## PdSnPo (P213)
GGA-PBEsol results
volume: 24.3 Å3/atom

## Al₄Te₃SBr₄ (P1)
HSE results
computed minimum direct band gap: 4.12 eV

## CaAlAcO₄ (I4mm)
r²SCAN results
density ρ: 6.66 g/cm3
energy above the lowest-energy combination of other phases: 58 meV atom⁻¹

## LaSbO₂Cl₂ (Cm)
at 0 K, r²SCAN results
max. clamped EO coefficient r_ij: 9.89 pm/V
maximum clamped electro-optic figure of merit n³r: 96.8 pm/V
largest clamped electro-optic figure of merit n³r/ε with ε along the field: 5.99 pm/V

## KBa4Nb3S12 (P-1)
r²SCAN+rVV10 results
density ρ: 3.36 g/cm3
energy above the lowest-energy combination of other phases: 24 meV atom⁻¹

## Ca₂LuO₂N (I4/mmm)
r²SCAN results
density ρ: 6.12 g/cm3
energy above the lowest-energy combination of other phases: 49 meV atom⁻¹
E_coh per atom: 5.95 eV atom⁻¹

## Sr2CdZn3P4 (Pm)
DD-r²SCANH with spin-orbit coupling results
computed VBM–CBM gap: 1.57 eV

## BeAs (F-43m)
r²SCAN+rVV10 results
energy width ΔE of the transparent range above the lowest plasmon resonance: 1.51 eV
width of the photon-energy interval showing hyperbolic behaviour: 0.00 eV
C*: 7
L*: 95
color coordinate a*: -1
b*: 7

## spinel germanium(IV) nitride
HSE results
computed minimum direct band gap: 3.49 eV

## ordered CsSnBr₀.₅Cl₂.₅ (Pc)
r²SCAN+rVV10 results
ΔE_f: -1.66 eV atom⁻¹

## KBr2Cl (P4/mmm)
HSE results
computed VBM–CBM gap: 2.76 eV

## gallium(III) arsenide (P6₂22)
HSE results
computed VBM–CBM gap: 0.11 eV
experiment: GaAs (sphalerite, F-43m): band gap 1.43 eV (at Γ)

## YMgIn (P6̄2m)
r²SCAN results
intrinsic resistivity at 300 K: 35.6 μΩ cm

## sodium bromite (P2₁/c)
r²SCAN results
electronic contribution to the dielectric constant: 3.06
min ω_opt(Γ): 36 cm-1
highest optical phonon frequency for q → 0 including the nonanalytic term: 724 cm-1

## Li₂TiBr₆ (P3̄1m)
r²SCAN+rVV10 results
density ρ: 3.97 g/cm3
energy above the lowest-energy combination of other phases: -1 meV atom⁻¹
E_coh per atom: 3.41 eV atom⁻¹

## HoB2 (P6/mmm)
r²SCAN results
r2SCAN resistivity of a square wire of width 8 nm at room temperature: 26.5 μΩ cm